Simulation summary

Within DFT-r2SCAN, BaSn7P10 (space group P1) is found to have a formation energy of -0.14 eV per atom.
Within SevenNet-0 (machine-learned potential), CsNa2Sb (space group R3m) is found to have a bulk modulus of 11 GPa.
As$_{2}$BaHfO$_{8}$ (space group No. 164) was studied in LMBJ, where its calculated smallest direct gap equals 5.997 eV.
Within optB88-vdW, TiSnTaS6 (space group R3) is found to have a density of states within about 0.2 eV of the Fermi level of 0.207 states/eV per atom.